Simulation summary

Q: What does DFT (LDA) give for orthorhombic Ca3Nb3Ir6AlZn2 (F222) (remark: doubtful: it includes the strain energy of another functional's geometry)?
A: The excess enthalpy over a mechanical mixture of I-4m2 CaNbIr2Al and I-4m2 CaNbIr2Zn is -4.967 meV atom⁻¹.